Calculated properties

Task: estimate the r2SCAN ΔSCF on r2SCAN+rVV10 geometries result for an O atom (in C5MoO5; bonded to C; O-C 1.14 Å) of reacted Mo(CO)6 (split into C5MoO5 (on Si) and CO (on Si)) on bare Si(100), with buckled dimers (p(2×2)) (coverage 0.85 per nm²) (remark: not checked against measurements; other products may be lower).
Answer: initial-state part of the O 1s shift (relative to O bonded to C in gaseous hexacarbonylmolybdenum) 0.53 eV

Task: estimate the rev-vdW-DF2 result for Mo(cyclo[CCHCHCHCH])CpCl2 adsorbed on Mo(110) (remark: some starts fell apart, so it may be short-lived).
Answer: nearest-neighbour distance from adsorbate Mo to surface Mo 2.41 Å, d(C_ads–Mo_surf), shortest 2.19 Å, d(Cl_ads–Mo_surf), shortest 2.55 Å, length of the longest Mo-C bond within the adsorbed species 2.46 Å, length of the longest C-C bond within the adsorbed species 1.51 Å and molybdenum–chlorine bond length in the adsorbate 2.42 Å